Computed values

Task: estimate the N12 result for a (010) slab of monoclinic SnTiS4 (space group P21/c) (9.2 Å slab).
Answer: electron affinity 4.83 eV

Q: What does HISS give for a neutral C interstitial in Ti2ZnAl (space group P4/mmm) (32-atom cell)?
A: The average DOS within approximately ±0.4 eV of the Fermi level is 0.556 states/eV per atom.

Task: estimate the r²SCAN+D3(BJ)-ATM result for triclinic CdZnZr4O (space group P-1) (remark: doubtful: it includes the strain energy of another functional's geometry).
Answer: ΔE_mix vs. C2/m Zr4Zn2O and C2/m Zr4Cd2O 18.54 meV per atom

Q: What does DFT (LDA) give for a (110) film of CuGaTe2 (about 8 Å thick)?
A: The E_vac − E_VBM is 4.86 eV.